DFT results

CuAlNBr (space group I212121) (+1.6% biaxial strain in the (001) plane) was studied in PET-MAD-S 1.6 (machine-learned potential), where its volume equals 16.6 A^3/atom.
TiPd2Cd (space group #123) was studied in MACE-MPA-0 (machine-learned potential), where its lowest ω_opt(Γ) (< 0 if imaginary) equals 83.02 1/cm.